Calculated properties

- Zr₂BC (space group #38): N12 heat of formation -0.59 eV per atom
- WMoS4 (space group R3m): DFT-LDA heat of formation -1.06 eV per atom